Calculated properties

In substituting for Sc in Y4ScS4 (I4/m) (1 in 4) was studied in r2SCAN+SOC, where its mean density of states in a window of roughly ±0.4 eV centred on EF equals 0.503 states/eV per atom.

The (010) surface of CuGe2As3 (Imm2) (17.7 Å film) was studied in HISS+SOC, where its calculated energy band gap equals 0.00 eV.

Within HSEsol, ordered Ga0.5Al0.5Sb(110) surface (Pca2_1) (10.6-Å-thick slab) is found to have a VBM depth below vacuum of 4.62 eV.

Sb substituting for S (next to 3 Cd and 1 Hg) in Cd5HgS2Se4 (P3) (8.33% Sb) was studied in r²SCAN, where its unit-cell parameter a equals 7.431 Å, its length of lattice vector c equals 7.029 Å, its mean distance between the dopant and its 4 nearest neighbours equals 2.734 Å and its volumetric strain based on volume per atom equals 0.888 %.

Au substituting for V (10-fold site) in SrV3O7 (Pmmn) (16.7% Au) was studied in HSE06, where its calculated largest spacing between adjacent energy levels near the Fermi level equals 2.442 eV, its calculated energy gap between occupied and unoccupied states equals 2.442 eV, its total spin magnetic moment of the cell equals 4 μB and its maximum atom-resolved spin moment equals 0.773 μB.

The (10-10) surface of Ti6In2N (P-3m1) (5.1 Å film) was studied in r²SCAN, where its average distance from each atom to its closest neighbor equals 2.249 Å, its separation of the film's two opposite outermost atomic planes equals 3.449 Å and its minimum interatomic distance equals 2.001 Å.

An indium-on-lead substitution (InPb) in a sheet of ZnPbSeTe (1/9 substitution) was studied in r²SCAN, where its substitution energy equals 0.16 eV.

Within PBEsol, GaAl3Cu8Y2 (P-4m2) (remark: doubtful) is found to have a k (589 nm) of 3.021.